Simulation summary

- MnCo4Ga3 (space group P4/mmm): PET-OMat-S (machine-learned potential) (remark: without LO-TO splitting) highest zone-center phonon frequency 292 cm⁻¹